| crystal | theory | remark | ΔE<sub>rxn</sub> (species adsorbed separately) [eV] |
|---|---|---|---|
| Al(CH<sub>3</sub>)<sub>3</sub>* fragmentation step giving Al(CH<sub>3</sub>)<sub>2</sub>* + CH<sub>3</sub>* on an Al<sub>3</sub>Sc(111) slab with an Al/Sc mixed termination | optB88-vdW//rev-vdW-DF2 | this method puts whole depositions too far uphill | -0.30 |
| the reaction SiCl3N(C(CH3)(NCH3))(CH3)* → SiCl2N(C(CH3)(NCH3))(CH3)* + Cl* on Ni/Si-terminated NiSi(111) | RPBE//rev-vdW-DF2 | not checked against measurements; a lower, chelated state may have been missed | -1.61 |